Calculated properties

* bimolecular gas-phase exchange MoH2Cl3 + SiH4 → MoH3Cl2 + SiH3Cl: ωB97M-V on a saddle from the learned potential OrbMol-v2 (remark: not checked against measurements; DFT didn't confirm this saddle) transition-state electronic energy relative to the separated reactants (doublet path) 54.9 kJ/mol